Computed values

formula  symmetry  system  theory  remark  result
clean (0001) facet of hexagonal La₂O₃  -  band of the antisymmetric N-C stretch of CH3 bonded to N (mixed with the rock of CH3 bonded to N; one mode per cell) at the reacting site after the step SiMe3(NMe2) → SiMe3* + NMe2*, computational cell 1.2 nm² in area  r2SCAN+rVV10  such values missed their lab check in r2SCAN+rVV10; the product may have lower forms  harm. freq. 1157 cm-1
interfacial diffusion of O at the Ir(111)/TaN(0001) coincidence interface with Ta-terminated WC-type TaN  -  16:13 supercell match, relative rotation 13.9°, with the strain (2.7% and 2.7%) applied to TaN  RPBE  the same calculation in r2SCAN missed its lab check; an idealized interface  substitutional oxygen energy relative to the most stable oxygen state there 1.10 eV; relative energy of interstitial O, referenced to the most stable O state there 0.00 eV
gaseous tBu-dad  -  name: 1,4-di-tert-butyl-1,4-diazabutadiene  G0W0@ωB97X-D3(BJ)//ωB97X-D3(BJ)  -  binding energy of occupied level 1, counted from the highest, with levels of like energy grouped 9.4 eV; binding energy of occupied level 2, counted from the highest, with levels of like energy grouped 9.6 eV; binding energy of occupied level 3, counted from the highest, with levels of like energy grouped 10.0 eV; binding energy of occupied level 4, counted from the highest, with levels of like energy grouped 11.7 eV; binding energy of occupied level 5, counted from the highest, with levels of like energy grouped 12.2 eV; binding energy of occupied level 6, counted from the highest, with levels of like energy grouped 12.8 eV
Ru(0001) surface with a 1/4 ML p(2×2) oxygen adlayer in hcp hollow sites  -  surface Ru atom (bonded to O and 9 Ru, and to Zn of the adsorbate; 1.2 Å below the adsorbate-free surface's top heavy atom) beside intact adsorbed ZnEt2, coverage 0.57 × 10¹⁴ cm⁻²  r2SCAN ΔSCF on r2SCAN+rVV10 geometries  its lab check passed, but had no case like this; at best metastable, as a reacted form is lower  Ru 3d5/2 BE (vs. EF, one-point calibration to experiment) 279.99 eV; EB(Ru 3d5/2) − EB(substrate Ru 3d5/2) -0.01 eV; initial-state contribution to the Ru 3d5/2 core-level shift relative to the substrate peak 0.06 eV; final-state component of the Ru 3d5/2 CLS (referenced to the substrate line) -0.07 eV
Al₃Sc intermetallic  Pm3̄m, no. 221  Cu₃Au-type, simple shear on the (110) plane in the [11̄0] direction, other stress components relaxed  RPBE  the same calculation in r2SCAN missed its lab check  ideal shear strength (ISS) taken as the first peak in true stress 8.53 GPa
reaction ScI* → Sc* + I* on Sc/Si-terminated ScSi(010) (axes c < a < b)  -  -  rev-vdW-DF2  this method puts whole depositions too far uphill  surface reaction energy ΔE, each adsorbate in its own cell 0.36 eV
amorphous In-Ga-Zn-O (In:Ga:Zn = 2:1:1)  -  In atom (neighbours O at 2.16, 2.18, 2.22, 2.24 and 2.37 Å; H at 1.77 Å; nearest metal Ga at 2.89 Å; 1.77 Å from the defect) at interstitial H (charge -1; as H on metal; nearest metals In at 1.8 Å, In at 2.7 Å, Zn at 2.8 Å, Zn at 2.9 Å and Zn at 3.5 Å)  r2SCAN  not checked against measurements; a learned potential made the glass; usually not the lowest form at this charge; without the cell's charged background, about 0.2 eV higher per unit of positive charge; with the core hole its sign may differ  In 1s binding energy shift in the initial-state approximation, relative to the In mean in the pristine film -0.03 eV; initial-state contribution to the In 1s binding energy shift, referenced to the same atom with no defect present -0.12 eV
N substituting for O near the a-HfO₂/a-InGa₃Zn₂O₈ interface  -  site in the amorphous InGa₃Zn₂O₈ film, 2.3 Å off interface 1, bonds to 2 gallium and 1 indium  r2SCAN  one site in one model; includes a wider rearrangement of the stack; not converged with the cell's size; the same calculation in HSE06 missed its lab check  effective correlation energy U (negative for negative-U behavior), charge state +2 -0.27 eV; effective correlation energy U (negative for negative-U behavior), charge state +1 0.07 eV; effective correlation energy U (negative for negative-U behavior), charge state 0 0.34 eV